crystal; space group; functional; average DOS within approximately ±0.2 eV of the Fermi level [states/eV per atom]; G_Hill [GPa]; isotropic Young's modulus in the Voigt–Reuss–Hill (VRH) scheme [GPa]; ν_VRH; longitudinal sound speed in the polycrystalline material [km s⁻¹]; transverse acoustic velocity vT in polycrystalline form [km s⁻¹]
HfTa2AlC4; Pmmm, #47; PBEsol; 0.211; 195.9; 478.4; 0.221; 6.840; 4.094